Computed values

Compound, Space group, Theory, 11 component of the elastic stiffness tensor in Voigt notation [GPa], 12 component of the elastic stiffness tensor in Voigt notation [GPa], 13 component of the elastic stiffness tensor in Voigt notation [GPa], 33 component of the elastic stiffness tensor in Voigt notation [GPa], 44 component of the elastic stiffness tensor in Voigt notation [GPa], 14 component of the elastic stiffness tensor in Voigt notation [GPa]
CaBi2Te4, #166, r²SCAN+rVV10, 68.5, 19.2, 19.9, 36.8, 20.3, 9.7